PBEsol on HSE06 geometries gives the N_{O}-H_{i} complex in ferroelectric orthorhombic HfO2 (charge -1, spin 1/2, on the O site with 3 Hf at a mean 2.10 Å, about C1 symmetry, nucleus: Hf with 7 O at 2.07 to 2.39 Å, 3.21 Å from the atom with the most spin) (remark: this charge is never the stable one; the electron may be partly the host's own) a spin density integrated over the atom's Voronoi cell of 0.194 electrons.
DD-PBE0 on HSE06 geometries gives the Mg_{Si}-N_{C} complex in 4H-CSi (P6_3mc) (4H polytype, charge +1, spin 1, on the hexagonal site of C and the quasi-cubic site of Si, about Cs symmetry, nucleus: Si with 4 C at 1.87 to 1.90 Å, 1.87 Å from the atom with the most spin, mean of 2 alike) a spin density integrated over the atom's Voronoi cell of 0.009 electrons.